DFT results

Task: estimate the DFT (PBEsol) result for In5GaSb6 [C2/m] (remark: doubtful).
Answer: DOS within ~0.4 eV of E_F 0.545 states/eV per atom